LDA predicts that PbSi7C8 (P3m1) (+1.5% uniaxial strain along [0001], other dimensions held) (remark: doubtful: the gap is so narrow that the bands may be crossed or inverted) has a computed smallest direct gap of 0.708 eV.
MACE-MPA-0 (machine-learned potential) gives BeHgZn2Te4 (Pm) (+4.5% biaxial strain in the (001) plane) an energy relative to the unstrained cell of 28.48 meV/atom and a mean in-plane stress, positive in tension of 3.258 GPa.
PBEsol predicts that AlB4N5 (R3m) (+2% biaxial strain in the (10-10) plane) has a computed band gap of 2.31 eV.
LDA predicts that alpha-sodium disulfide (+2% biaxial strain in the (0001) plane, other dimensions held) has a computed smallest direct gap of 1.573 eV.
SevenNet-l3i5 (machine-learned potential) gives Cs2PbMgBr6 (Pmm2) a volume of 38.9 Å³/atom.
MACE-MPA-0 (machine-learned potential) gives LiCa2GaO4 (P4/mmm) a volume of 12.4 Å³/atom.
PET-MAD-S 1.6 (machine-learned potential) predicts that ordered Ge1.5Si1.5N4 (Pm) has a volume of 11.3 Å³/atom.
LDA predicts that TiMoSi2 (Pmm2) has a volume of 14.1 Å³/atom.
SevenNet-0 (machine-learned potential) predicts that hexagonal lanthanum oxide (-0.5% biaxial strain in the (0001) plane) has an energy relative to the unstrained cell of 0.523 meV/atom and a mean in-plane stress, positive in tension of -1.010 GPa.
PBE gives WMo6C7 (Cm) (-1% biaxial strain in the (100) plane) a lattice constant a of 7.629 Å, a lattice constant b of 2.888 Å, a lattice constant c of 13.07 Å, a density of 9.731 g/cm³, a mean distance to the nearest neighbour of 2.176 Å and a shortest distance from W to its first shell of neighbours of 2.176 Å.
PBEsol gives cristobalite-type boron phosphate (I-4) (+1.6% biaxial strain in the (001) plane, other dimensions held) an electron effective mass of 0.58 m_e.
PET-MAD-S 1.6 (machine-learned potential) gives ordered Mg0.5Zn0.5O (P-4m2) (+1% biaxial strain in the (001) plane, other dimensions held) an energy relative to the unstrained cell of 2.034 meV/atom and a mean in-plane stress, positive in tension of 2.725 GPa.
PBEsol gives SbTe4 (P4/mcc) (+2.4% biaxial strain in the (001) plane) a lattice constant a of 6.492 Å, a lattice constant c of 7.479 Å, a density of 6.661 g/cm³, a mean distance to the nearest neighbour of 2.930 Å, a shortest distance from Sb to its first shell of neighbours of 3.223 Å and a longest distance from Sb to its first shell of neighbours of 3.223 Å.
MACE-MPA-0 (machine-learned potential) gives Hf3Zr2CN4 (Immm) a shear modulus (Hill average) of 157.9 GPa, a Young's modulus (Hill average) of 398.2 GPa, a Poisson's ratio (Hill average) of 0.261, a longitudinal speed of sound in a polycrystal of 6.698 km/s, a transverse speed of sound in a polycrystal of 3.808 km/s and an elastic Debye temperature of 550.7 K.
PBEsol gives NbVO4 (I41md) a volume of 10.8 Å³/atom.
PBEsol gives B19 MoPt a density of states within about 0.2 eV of the Fermi level of 0.711 states/eV per atom, a mean Fermi velocity of 3.778 10⁵ m/s, a Drude plasma energy (mean over directions) of 5.103 eV and a resistivity times mean free path, ρλ (mean over directions) of 9.113 10⁻¹⁶ Ω m².